Task: estimate the PBEsol result for CoNiGeSi (Pmc2$_1$, #26) (in the PdNiGeSi lattice).
Answer: theoretical band gap 0.0 eV

Q: What does HSE06 give for palladium silicide (PdSi$_2$) (Fm$\bar{3}$m, #225) (in the PdAl$_2$ lattice)?
A: The theoretical band gap is 0.0 eV.

Q: What does DD-r2SCANH give for FrBrCl (C2/m) (at 1 GPa)?
A: The theoretical band gap is 4.4 eV.

Task: estimate the HSE12 result for intermetallic FeCoAl$_2$ (Fm$\bar{3}$m, #225).
Answer: theoretical band gap 0.0 eV